At the r²SCAN level, Ir2Ni2Ge3Si (Pm) shows an a of 5.245 Å, a unit cell dimension b of 3.565 Å, a length of lattice vector c of 6.144 Å, a mass density of 10.81 g/cc, a mean nearest-neighbor separation of 2.396 Å and an angle between the a and c axes of the conventional cell of 90.25 deg.